DFT results

At the r²SCAN level, a pair made of F replacing O and a native O interstitial (F_O–O_i) in HfZrO4 (space group Pc) (an ordered alloy) (remark: the host may rearrange around F_O–O_i(+1); F_O–O_i(-1) has rearranged away from the named sites) shows a trap level Et − Ev (+1/-1) of 1.06 eV.